Simulation summary

An F atom (in a molecule with no bond to the surface; bonded to Cl; 0.4 Å above the adsorbate-free surface's top heavy atom) of intact adsorbed ClF3 on bare non-crystalline InGaZnO₄ (at a coverage of 0.86/nm²) was studied in r²SCAN+rVV10 (remark: one small patch, and a learned potential made the glass; partly dissociated, with a bond stretched by over 18%; at best metastable, as a reacted form is lower), where its r(F-Cl) equals 1.68 Å.